Calculated properties

r2SCAN shifted to the HSE06 gap predicts that PdNiTi₂Ge₂ (Pm, #6) has a refractive index at 589 nm (nearly perpendicular to the ab plane) of 5.35, a refractive index at 589 nm (at 4° from a) of 5.78 and a refractive index at 589 nm (along b) of 5.83.
r2SCAN shifted to the HSE06 gap gives ZrCaO₃ (R3̄c, #167) a refractive index at 589 nm (across c) of 2.03 and a refractive index at 589 nm (along c) of 1.99. Experiment gives ZrCaO3 (orthorhombic perovskite, Pnma) a refractive index of 2.05 (at 589 nm, least principal value).
r2SCAN shifted to the HSE06 gap+SOC predicts that TaBiO₄ (I4₁/a, #88) has a refractive index at 589 nm (across c) of 2.44 and a refractive index at 589 nm (along c) of 2.34.
r2SCAN+rVV10 shifted to the HSE06 gap gives LiCs₂Cl₃ (Cmcm, #63) a refractive index at 589 nm (along a) of 1.66, a refractive index at 589 nm (along b) of 1.67 and a refractive index at 589 nm (along c) of 1.66.